Compound; Symmetry; System; Theory; Remark; Initial-state contribution to the Be 1s core-level shift relative to substitutional Be on the Ga site in charge state -1 [eV]; Final-state contribution to the Be 1s core-level shift relative to Be on the Ga site in charge state -1 [eV]
beta-Ga2O3; C2/m; S–Be defect pair (S(O)–Be(Ga)), charge -1, on the Ga site with 4 O at 1.84 to 1.87 Å and the O site with 3 Ga at 1.84 to 1.94 Å, atom: Be with 3 O at 1.62 to 1.68 Å and 1 S at 2.13 Å, part of the defect; r2SCAN ΔSCF; "such values missed their lab check, which had only other elements; functionals differ on Be's initial-state shifts"; 0.07; -0.30